Q: What does r2SCAN+rVV10 give for the reaction O-[C5H13O2Si]* + Ru(EtCp)2 → O-Ru(EtCp)* + [C5H13O2Si]EtCp* (Ru(EtCp)2 = bis(ethylcyclopentadienyl)ruthenium) at a full inhibitor layer of trimethoxy(propyl)silane (bound by Si(nPr)(OMe)3 + H* → SiC5H13O2* + CH4O; 2.3 per nm²), less one molecule per cell, on hydroxylated monoclinic ZrO2(-111), with 4.5 bridging OH per nm² (1.33 nm² cell) (remark: not checked against measurements)?
A: The transition-state energy relative to the separated reactants is 2.69 eV, the energy barrier with respect to the adsorbed state is 3.89 eV and the energy change of reaction from isolated reactants to adsorbed products is 2.59 eV.

Task: estimate the LDA on r2SCAN+rVV10 geometries result for the Ru/o-Hf0.5Zr0.5O2/Ru stack in short circuit ((111)-oriented Pca2_1 film, (0001)-oriented metal) (cation-ordered monodomain film of 6 cation layers, hcp Ru strained to the film lattice, sharp interfaces, P relative to cubic fluorite, top interface with 1/2 excess F per terminal cation, P toward the top electrode) (remark: not checked against measurements).
Answer: Δ(E_CBM − EF) at the top interface relative to the stoichiometric termination 0.09 eV

Task: estimate the DD-r2SCAN result for Pb on the Ga site in wurtzite GaN (ground-state structure at each charge state q) (remark: not checked against measurements).
Answer: lowest principal value of the force dipole tensor at defect charge q = 0 (positive when it dilates the crystal) 16.6 eV, intermediate eigenvalue of the elastic dipole tensor in charge state 0 (positive for lattice expansion) 16.6 eV and P1 in the 0 charge state (elastic dipole principal values ordered P1 ≥ P2 ≥ P3, positive for dilatation of the crystal) 17.8 eV

Q: What does rev-vdW-DF2 give for atomic I adsorbed on Ru/Si-terminated CsCl-type RuSi(110) (remark: this method missed its lab check)?
A: The surface binding energy of the adsorbate, Eb (negative if bound) is -2.73 eV and the ΔE_form (ref. HI(g) and H2(g)) is -1.60 eV.